Computed values

## bare W(110) versus amorphous SiO2 with 4.1 OH per nm², initial uptake of tetrakis(ethylmethylamido)hafnium after the inhibitor (dimethylamino)trimethylsilane (100 Pa; a layer with a one-molecule gap in each cell wherever it stays), precursor at 10 Pa
transition-state theory on optB88-vdW//r²SCAN+rVV10 (no better than guessing on published processes) results
remark: r2SCAN+rVV10 missed its lab check on sticking probabilities; first steps on ideal surfaces, not a film's selectivity; one patch of a glass that a learned potential made; the slab has a lower form; this approach missed its lab check on selectivity; uptake on SiO2 is rough
lg of the substrate-to-substrate uptake rate ratio, W(110) divided by SiO2, T = 150 °C: 3.9
lg of the substrate-to-substrate uptake rate ratio, W(110) divided by SiO2, T = 250 °C: 5.4